Relaxed structures from a DFT study of Fe on In's site at the In core of the 90° Shockley partial in InP (F-43m)

They can include metastable forms and reference structures, such as a clean host or a free molecule. Learned potentials proposed many of the starting structures, and made any amorphous part.

The defect in the dipole's cell (FeIn287P288, charge -1, net moment 4 μB), relaxed in r2SCAN:
576
Lattice="20.4103 -20.5032 0.021 22.9027 20.5032 -0.0398 0 0 16.707" pbc="T T T"
P 21.231 -17.522 0.019
In 23.628 -16.663 0.021
P 16.28 -14.099 0.02
P 23.514 -14.103 0.009
In 18.698 -13.242 0.017
P 11.417 -10.678 0.03
P 18.672 -10.679 0.01
In 21.087 -9.826 0.004
In 30.683 -6.455 0.009
In 8.967 -6.354 0.02
P 37.671 -3.896 0.016
P 8.883 -3.792 0.021
P 16.469 -3.833 -0.002
In 3.976 -2.98 0.018
In 1.136 0.427 0.016
P 36.877 2.93 0.005
In 39.287 3.84 -0.01
P 17.41 6.411 -0.01
P 24.593 6.418 -0.014
P 31.882 6.353 0.036
In 34.31 7.238 0.005
In 19.804 7.265 -0.016
In 27.017 7.263 -0.006
P 19.83 9.822 -0.004
P 27.055 9.827 -0.007
In 15.043 10.643 0.022
In 22.227 10.688 -0.013
In 29.476 10.688 0.009
P 22.183 13.246 -0.014
P 29.453 13.255 -0.009
In 17.379 14.061 0
In 24.588 14.103 -0.017
P 24.466 16.66 -0.028
In 19.624 17.506 -0.018
P 3.565 -0.441 0.079
In 8.363 0.433 0.076
In 31.875 3.769 0.098
P 15 13.187 0.075
In 33.113 -3.064 0.227
Fe 14.856 0.669 0.189
P 33.819 -0.649 0.76
In 12.338 0.644 1.518
P 12.727 -3.755 1.94
P 35.972 -0.533 1.893
In 12.662 -6.326 2.038
In 15.218 -2.925 2.041
P 29.997 -0.502 1.995
P 15.647 -0.393 2.043
P 22.92 -0.429 2.044
In 18.099 0.439 2.03
In 25.369 0.44 1.975
P 11.46 3.032 2.02
P 25.697 2.988 2.049
In 6.773 3.897 2.042
In 9.073 7.283 2.028
P 17.629 -17.513 2.108
In 20.036 -16.654 2.109
P 19.916 -14.097 2.102
P 27.091 -14.06 2.069
In 15.028 -13.277 2.111
In 22.321 -13.245 2.096
P 15.035 -10.694 2.101
P 22.284 -10.687 2.089
P 29.453 -10.679 2.071
In 31.863 -9.892 2.08
In 10.21 -9.777 2.121
In 17.459 -9.825 2.099
In 24.682 -9.825 2.086
P 31.849 -7.357 2.079
P 17.511 -7.256 2.099
P 24.713 -7.27 2.08
P 10.222 -7.191 2.11
In 19.938 -6.405 2.089
In 27.113 -6.426 2.076
P 27.209 -3.87 2.064
P 5.239 -3.813 2.116
P 20.088 -3.845 2.089
In 22.512 -2.971 2.069
In 29.606 -3.043 2.072
In 36.505 -3.025 2.113
In 7.665 -2.913 2.147
In 4.833 0.431 2.132
In 40.869 0.438 2.066
P 4.411 2.975 2.081
P 18.453 2.983 2.055
In 35.561 3.691 2.105
In 20.857 3.848 2.059
In 28.159 3.812 2.057
In 13.809 3.956 2.053
P 35.509 6.301 2.081
P 20.988 6.406 2.073
P 28.238 6.383 2.074
P 13.851 6.486 2.075
In 30.675 7.227 2.129
In 16.252 7.275 2.082
In 23.391 7.276 2.073
P 16.247 9.818 2.104
P 23.432 9.837 2.077
P 30.701 9.811 2.097
In 18.635 10.677 2.085
In 25.844 10.697 2.079
P 18.583 13.227 2.087
P 25.817 13.259 2.075
In 20.971 14.093 2.076
In 28.234 14.128 2.082
P 20.843 16.645 2.063
In 23.23 17.512 2.058
P 22.871 20.059 2.057
In 34.224 -6.499 2.205
P 7.301 -0.368 2.245
P 33.037 2.863 2.231
P 34.163 -3.968 2.347
In 32.338 0.378 2.553
P 12.352 -0.438 3.896
In 28.807 0.426 4.03
In 37.216 0.412 3.994
P 30.642 -4.067 4.142
In 11.641 -2.902 4.098
P 26.419 -0.441 4.119
P 39.691 -0.435 4.14
In 21.71 0.438 4.13
P 14.927 2.984 4.136
P 22.055 2.987 4.141
In 10.287 3.931 4.119
In 24.481 3.851 4.135
P 10.265 6.475 4.116
P 21.238 -17.52 4.195
In 23.637 -16.664 4.192
P 16.286 -14.102 4.192
P 23.513 -14.108 4.184
In 25.906 -13.251 4.174
In 18.702 -13.245 4.188
P 11.419 -10.688 4.201
P 18.678 -10.683 4.182
P 25.856 -10.699 4.172
In 28.253 -9.871 4.163
In 13.833 -9.778 4.18
In 21.09 -9.83 4.178
P 21.135 -7.271 4.172
P 28.248 -7.33 4.164
P 13.858 -7.193 4.159
In 30.661 -6.588 4.17
In 16.302 -6.356 4.176
In 23.54 -6.403 4.166
In 9.029 -6.246 4.203
P 37.708 -3.879 4.19
P 16.404 -3.786 4.17
P 23.675 -3.847 4.158
P 9.066 -3.639 4.211
In 3.949 -2.988 4.193
In 18.872 -2.961 4.16
In 26.08 -2.988 4.15
P 3.576 -0.442 4.176
P 19.252 -0.416 4.155
In 1.163 0.431 4.164
P 29.351 2.943 4.171
P 36.874 2.965 4.181
P 7.892 3.104 4.152
In 17.313 3.84 4.16
In 39.296 3.839 4.154
P 31.879 6.336 4.237
P 17.408 6.399 4.172
P 24.604 6.415 4.153
In 34.311 7.225 4.169
In 12.659 7.293 4.163
In 19.801 7.259 4.164
In 27.027 7.274 4.156
P 12.645 9.832 4.166
P 19.827 9.815 4.169
P 27.075 9.845 4.162
In 15.052 10.632 4.198
In 22.223 10.682 4.167
In 29.499 10.726 4.176
P 15.026 13.17 4.244
P 22.177 13.239 4.164
P 29.508 13.308 4.165
In 17.392 14.073 4.179
In 24.58 14.096 4.161
P 24.448 16.651 4.151
In 19.657 17.529 4.152
In 14.719 0.418 4.272
In 31.859 3.748 4.313
In 32.936 -3.116 4.434
In 8.37 0.585 4.4
P 32.258 -0.627 5.073
In 10.851 0.591 5.66
P 30.182 -0.632 5.919
P 36.18 -0.477 6.145
P 27.193 -3.892 6.247
P 20.085 -3.84 6.238
In 29.591 -3.124 6.216
In 22.509 -2.971 6.242
P 22.893 -0.428 6.22
In 40.902 0.439 6.207
In 25.308 0.461 6.217
P 11.445 3.037 6.186
P 25.671 3.004 6.235
In 20.887 3.846 6.238
In 13.828 3.873 6.235
In 28.118 3.853 6.226
P 13.838 6.426 6.237
P 20.997 6.407 6.25
In 9.073 7.276 6.216
In 23.401 7.269 6.243
P 25.803 13.241 6.248
In 28.218 14.102 6.247
P 20.85 16.651 6.244
In 23.238 17.521 6.245
P 22.923 20.075 6.235
P 17.619 -17.515 6.287
In 20.031 -16.658 6.285
P 19.911 -14.099 6.28
P 27.088 -14.066 6.277
In 15.074 -13.228 6.279
In 22.318 -13.249 6.274
P 15.054 -10.66 6.265
P 22.28 -10.689 6.269
P 29.454 -10.679 6.253
In 31.858 -9.869 6.278
In 10.216 -9.776 6.286
In 17.477 -9.81 6.267
In 24.678 -9.827 6.257
P 24.706 -7.273 6.257
P 31.849 -7.33 6.284
P 10.23 -7.188 6.286
P 17.521 -7.248 6.253
In 34.241 -6.509 6.348
In 19.945 -6.398 6.254
In 27.11 -6.445 6.254
In 12.669 -6.31 6.271
P 5.206 -3.848 6.274
P 12.739 -3.726 6.279
In 36.519 -3.024 6.268
In 7.616 -2.927 6.276
In 15.242 -2.923 6.302
P 7.004 -0.437 6.33
In 4.637 0.423 6.314
In 18.123 0.436 6.298
P 4.391 2.982 6.269
P 18.483 2.981 6.25
In 35.654 3.841 6.285
In 6.765 3.886 6.264
P 28.226 6.413 6.253
P 35.557 6.404 6.265
In 16.232 7.259 6.262
In 30.663 7.256 6.297
P 16.242 9.807 6.284
P 23.432 9.829 6.252
P 30.699 9.832 6.27
In 18.634 10.663 6.258
In 25.844 10.681 6.251
P 18.593 13.213 6.258
In 20.977 14.096 6.254
P 34.197 -3.967 6.448
P 33.229 2.932 6.415
P 15.677 -0.39 6.457
In 33.874 0.448 6.769
P 10.587 -0.44 8.032
In 29.105 0.435 8.148
P 26.607 -0.425 8.228
In 37.375 0.398 8.199
In 25.9 -13.201 8.35
P 25.876 -10.651 8.348
In 28.28 -9.816 8.337
P 21.131 -7.258 8.349
P 28.304 -7.262 8.343
P 13.893 -7.237 8.334
In 23.541 -6.394 8.344
P 30.786 -3.863 8.342
P 16.478 -3.845 8.348
P 23.682 -3.831 8.332
In 18.921 -2.986 8.343
In 26.091 -2.956 8.322
In 11.273 -2.91 8.271
P 19.361 -0.453 8.331
P 39.773 -0.446 8.315
In 21.758 0.446 8.317
P 7.939 2.978 8.331
P 22.067 2.994 8.333
P 29.383 2.977 8.291
P 15.009 3.113 8.34
In 39.302 3.849 8.344
In 10.296 3.895 8.278
In 17.382 3.91 8.345
In 24.484 3.867 8.328
P 10.258 6.442 8.299
P 24.596 6.423 8.34
P 17.443 6.452 8.348
In 12.657 7.257 8.324
In 19.833 7.292 8.341
In 27.018 7.265 8.347
P 12.65 9.797 8.331
P 27.052 9.827 8.347
In 22.238 10.696 8.343
P 29.441 13.244 8.344
P 22.187 13.252 8.345
In 17.394 14.039 8.345
In 24.591 14.103 8.341
P 24.466 16.659 8.334
In 19.645 17.5 8.334
P 21.23 -17.52 8.377
In 23.624 -16.656 8.374
P 16.284 -14.092 8.374
P 23.517 -14.097 8.364
In 18.703 -13.236 8.37
P 11.415 -10.672 8.383
P 18.674 -10.672 8.362
In 13.841 -9.807 8.36
In 21.089 -9.82 8.356
In 8.953 -6.372 8.377
In 16.332 -6.398 8.354
In 30.706 -6.428 8.362
P 37.696 -3.918 8.351
P 8.856 -3.817 8.377
In 3.974 -2.983 8.376
P 3.57 -0.442 8.45
In 1.151 0.431 8.397
In 8.2 0.402 8.403
P 36.888 2.936 8.362
In 31.869 3.772 8.443
P 31.88 6.355 8.385
In 34.305 7.247 8.354
P 19.84 9.843 8.35
In 15.043 10.638 8.373
In 29.473 10.681 8.361
P 15.008 13.184 8.423
In 33.194 -3.081 8.609
In 14.554 0.604 8.57
P 33.94 -0.612 9.224
In 12.064 0.596 9.819
P 35.996 -0.62 10.118
P 12.757 -3.724 10.287
P 30.016 -0.494 10.316
In 25.375 0.447 10.326
P 27.087 -14.063 10.423
P 22.285 -10.683 10.442
P 29.448 -10.675 10.423
In 31.86 -9.897 10.434
In 24.685 -9.82 10.439
P 31.845 -7.361 10.433
P 24.715 -7.263 10.43
In 19.939 -6.404 10.442
In 27.117 -6.42 10.426
In 12.674 -6.302 10.389
P 27.216 -3.861 10.409
P 20.09 -3.843 10.442
In 22.513 -2.965 10.42
In 29.615 -3.037 10.42
In 15.281 -2.924 10.418
P 22.934 -0.424 10.399
In 18.279 0.43 10.446
In 40.865 0.445 10.432
P 4.399 2.973 10.437
P 11.427 3.039 10.367
P 18.506 2.987 10.431
P 25.7 2.994 10.405
In 35.544 3.711 10.44
In 28.159 3.82 10.411
In 6.76 3.892 10.392
In 13.788 3.944 10.403
In 20.897 3.86 10.429
P 35.506 6.313 10.43
P 21.003 6.418 10.432
P 28.24 6.39 10.428
P 13.842 6.478 10.429
In 9.065 7.288 10.377
In 16.246 7.27 10.438
In 23.404 7.282 10.432
P 23.437 9.841 10.435
P 30.705 9.819 10.449
In 18.635 10.674 10.442
In 25.848 10.697 10.436
P 18.584 13.225 10.447
P 25.816 13.258 10.433
In 20.972 14.092 10.435
In 28.232 14.124 10.438
P 20.842 16.647 10.427
In 23.231 17.514 10.42
P 22.87 20.062 10.434
P 17.636 -17.508 10.465
In 20.046 -16.649 10.468
P 19.917 -14.093 10.457
In 15.029 -13.273 10.462
In 22.323 -13.242 10.452
P 15.036 -10.691 10.454
In 10.215 -9.767 10.476
In 17.461 -9.823 10.455
P 17.512 -7.255 10.459
P 10.233 -7.181 10.463
P 5.232 -3.819 10.474
In 36.515 -3.132 10.457
In 7.655 -2.92 10.506
P 15.912 -0.439 10.485
In 4.814 0.43 10.512
In 30.675 7.236 10.478
P 16.246 9.815 10.457
In 34.227 -6.537 10.56
P 7.266 -0.38 10.629
P 33.026 2.881 10.584
P 34.166 -4.003 10.732
In 32.331 0.406 10.945
P 12.356 -0.435 12.193
In 11.652 -2.889 12.45
P 39.57 -0.436 12.441
In 28.814 0.423 12.366
In 37.079 0.417 12.395
P 16.276 -14.109 12.545
P 23.513 -14.11 12.541
In 18.696 -13.25 12.543
In 25.907 -13.254 12.53
P 18.674 -10.688 12.537
P 25.853 -10.701 12.525
In 28.25 -9.873 12.518
In 13.834 -9.772 12.533
In 21.088 -9.832 12.531
P 21.133 -7.272 12.525
P 28.243 -7.332 12.516
P 13.862 -7.187 12.51
In 30.657 -6.594 12.526
In 16.307 -6.353 12.544
In 23.538 -6.402 12.518
P 30.631 -4.073 12.492
P 23.673 -3.845 12.508
In 18.89 -2.961 12.524
In 26.078 -2.985 12.496
P 26.424 -0.438 12.468
In 1.167 0.431 12.543
In 21.778 0.44 12.521
P 29.349 2.944 12.521
P 14.922 2.974 12.472
P 22.073 2.992 12.516
P 36.85 2.966 12.513
P 7.878 3.09 12.5
In 17.308 3.835 12.512
In 39.289 3.832 12.502
In 24.495 3.855 12.501
In 10.255 3.951 12.451
P 17.407 6.395 12.524
P 24.612 6.419 12.513
P 10.256 6.489 12.466
In 34.309 7.23 12.526
In 12.657 7.286 12.518
In 19.799 7.259 12.519
In 27.033 7.276 12.515
P 12.642 9.825 12.519
P 19.825 9.816 12.527
P 27.08 9.847 12.519
In 22.222 10.683 12.523
In 29.503 10.728 12.531
P 22.176 13.241 12.523
P 29.514 13.31 12.519
In 17.389 14.058 12.542
In 24.58 14.097 12.519
P 24.448 16.653 12.512
In 19.633 17.527 12.504
P 21.244 -17.521 12.555
In 23.644 -16.665 12.555
P 11.421 -10.683 12.555
In 9.036 -6.242 12.555
P 37.692 -3.891 12.569
P 16.423 -3.787 12.556
P 9.076 -3.637 12.561
In 3.95 -2.987 12.553
P 3.586 -0.44 12.572
P 19.352 -0.431 12.577
In 14.745 0.399 12.581
P 31.875 6.352 12.589
In 15.05 10.619 12.553
P 15.025 13.155 12.604
In 31.847 3.771 12.668
In 32.921 -3.127 12.806
In 8.403 0.578 12.752
P 32.225 -0.638 13.395
In 10.908 0.601 13.983
P 30.16 -0.647 14.264
P 36.097 -0.48 14.537
In 40.814 0.429 14.54
P 11.421 3.059 14.509
P 17.607 -17.518 14.634
In 20.024 -16.666 14.637
P 19.904 -14.106 14.634
P 27.091 -14.07 14.632
In 22.312 -13.255 14.628
In 15.069 -13.232 14.635
P 15.051 -10.663 14.617
P 22.274 -10.695 14.622
P 29.45 -10.683 14.609
In 31.854 -9.878 14.632
In 10.219 -9.772 14.643
In 17.475 -9.814 14.623
In 24.673 -9.833 14.61
P 17.523 -7.253 14.614
P 24.698 -7.279 14.608
P 31.839 -7.342 14.638
P 10.238 -7.182 14.639
In 27.101 -6.454 14.607
In 19.947 -6.402 14.613
In 12.678 -6.3 14.621
P 27.172 -3.9 14.595
P 5.22 -3.841 14.628
P 20.092 -3.846 14.605
P 12.758 -3.719 14.624
In 29.568 -3.14 14.567
In 22.515 -2.976 14.602
In 36.483 -3.022 14.64
In 7.632 -2.922 14.628
P 22.926 -0.436 14.613
In 18.073 0.42 14.636
In 25.337 0.456 14.59
P 4.407 2.978 14.629
P 18.458 2.97 14.608
P 25.68 3.001 14.598
In 13.813 3.848 14.576
In 20.861 3.84 14.599
In 28.126 3.848 14.588
In 35.633 3.827 14.645
In 6.78 3.883 14.622
P 13.837 6.408 14.587
P 20.991 6.401 14.604
P 28.231 6.41 14.611
P 35.555 6.394 14.616
In 9.074 7.274 14.575
In 16.225 7.254 14.611
In 23.396 7.266 14.599
P 16.24 9.801 14.641
P 23.432 9.827 14.607
P 30.702 9.837 14.626
In 18.63 10.663 14.616
In 25.845 10.683 14.606
P 18.585 13.215 14.625
P 25.81 13.244 14.602
In 20.968 14.101 14.608
In 28.226 14.107 14.601
P 20.834 16.659 14.596
In 23.224 17.524 14.596
P 22.858 20.074 14.572
In 34.23 -6.522 14.704
In 15.251 -2.856 14.668
P 7.092 -0.421 14.739
In 4.703 0.424 14.691
In 30.665 7.26 14.659
P 34.171 -3.989 14.809
P 33.205 2.943 14.755
P 15.601 -0.313 14.861
In 33.749 0.443 15.138
P 10.824 -0.373 16.41
In 29.126 0.422 16.515
In 11.308 -2.892 16.615
P 26.625 -0.436 16.597
In 37.308 0.372 16.631
P 29.391 2.967 16.65
In 10.325 3.899 16.634
In 25.897 -13.209 16.702
P 25.867 -10.661 16.701
In 13.842 -9.808 16.713
In 28.271 -9.832 16.694
P 21.131 -7.265 16.706
P 28.284 -7.282 16.698
P 13.892 -7.238 16.687
In 16.327 -6.388 16.706
In 23.541 -6.401 16.7
P 30.732 -3.904 16.692
P 23.684 -3.84 16.691
In 18.913 -2.983 16.7
In 26.092 -2.963 16.682
P 19.313 -0.447 16.689
P 39.73 -0.445 16.668
In 21.723 0.439 16.679
P 7.967 2.989 16.693
P 14.896 2.968 16.688
P 22.053 2.987 16.685
In 17.27 3.859 16.679
In 24.474 3.861 16.683
P 10.268 6.445 16.656
In 12.666 7.257 16.671
P 12.652 9.797 16.684
